Simulation summary

formula, space group, case, functional, remark, top optical phonon [cm⁻¹]
AlCuPt2, I4/mmm, -, PBEsol, without LO-TO splitting, 289
Hf4FeNi, P4/mmm, on the lattice of Ti4FeNi, HSE06, without LO-TO splitting, 276
Sn2TiS3Se3, P3m1, at 2 GPa, r2SCAN+rVV10, without LO-TO splitting, 355
ordered Ge1.5Si1.5C, R3m, -, MACE-MPA-0 (machine-learned potential), without LO-TO splitting, 581
chalcopyrite magnesium silicon phosphide, -, uniaxial strain ∥ [110]: -2%, PBEsol, without LO-TO splitting, 481
AlNi6Zr, P4/mmm, pressure: 4 GPa, MACE-MPA-0 (machine-learned potential), without LO-TO splitting, 305
MgRb2O2, Ibam, -, SevenNet-0 (machine-learned potential), without LO-TO splitting, 505
ordered Al0.5In0.5P0.25As0.75, C2/m, biaxially strained by +2.4% in the (001) plane, PBEsol, without LO-TO splitting, 250